{"compound": "delafossite CuAlO2", "space_group": "R-3m", "system": "Co substituting for Cu, 1 in 16", "method": "r2SCAN+rVV10", "remark": "doubtful: it includes the strain energy of another functional's geometry", "ΔE_sub [eV]": 0.50}
{"compound": "ordered Sn0.5Ge0.5Se2", "system": "Sb-for-Sn substitution (SbSn) in a sheet, sublattice concentration 1/4", "method": "WC", "remark": "doubtful: it includes the strain energy of another functional's geometry", "ΔE_sub [eV]": 0.39}
{"compound": "orthorhombic BeSnPAs", "space_group": "I2_12_12_1", "system": "Nb-for-Sn substitution (NbSn), sublattice concentration 1/8", "method": "HSE06 hybrid DFT", "remark": "doubtful: it includes the strain energy of another functional's geometry", "ΔE_sub [eV]": 0.99}
{"compound": "monoclinic Pb3SnS4", "space_group": "Pm", "system": "Bi-for-Sn substitution (BiSn), sublattice concentration 1/4", "method": "DFT-LDA", "remark": "doubtful: it includes the strain energy of another functional's geometry", "ΔE_sub [eV]": 0.51}
{"compound": "tetragonal CuCr2O4", "space_group": "I4_1/amd", "system": "Ag-for-Cu substitution (AgCu), sublattice concentration 1/4", "method": "DFT (PBEsol)", "ΔE_sub [eV]": 1.07}
{"compound": "tetragonal ordered Mg0.4Cd0.2Zn0.4O", "space_group": "I-4m2", "system": "La-for-Mg substitution (LaMg), sublattice concentration 1/10", "method": "HSE06 hybrid DFT", "remark": "doubtful: it includes the strain energy of another functional's geometry", "ΔE_sub [eV]": -0.62}
{"compound": "hexagonal SrPdP", "space_group": "P6_3/mmc", "system": "As-for-P substitution (AsP), sublattice concentration 1/8", "method": "DFT (PBEsol)", "ΔE_sub [eV]": 0.23}
{"compound": "Mg2HfPd9", "space_group": "P4/mmm", "system": "In substituting for Mg, 1 in 4", "method": "DFT (PBEsol)", "ΔE_sub [eV]": -0.06}